First-principles data

Q: What does DD-RSH-CAM give for Bi2Se3O10 (C2/c)?
A: The calculated widest band gap in the vicinity of the Fermi level is 6.100 eV and the calculated energy separation between the highest filled and lowest empty states is 6.100 eV.